DFT (PBE) gives a neutral S vacancy in pyrargyrite (Ag3SbS3) (R3c) (28-atom cell) an average outward breathing displacement of the defect's nearest neighbours of -0.597 Å and a largest displacement magnitude among host-lattice atoms of 0.906 Å.